First-principles data

[CCSD(T)//ωB97X-D3(BJ)] reaction MoO₂H₂(g) + e⁻ → Mo(O)H₂(g) + O⁻(g) (remark: not checked against measurements; some of this molecule's thresholds have a large triples correction): thermochemical threshold at 0 K = 5.25 eV
[CCSD(T)//ωB97X-D3(BJ)] gas-phase dissociative ionization e⁻ + CH2=CF → CF + CH2⁺ + 2 e⁻, parent molecule: 1-fluorovinyl radical (remark: not checked against measurements): thermochemical threshold at 0 K = 15.63 eV
[ωB97M-V//ωB97X-D3(BJ)] gaseous PtMe2(OH), name: hydroxodimethylplatinum (remark: not checked against measurements): IE_ad = 7.90 eV
[CCSD(T)//ωB97X-D3(BJ)] gas-phase dissociative electron attachment e⁻ + PCl2(NHMe) → PCl(NHMe)⁻ + Cl (remark: not checked against measurements): thermochemical threshold at 0 K = 2.22 eV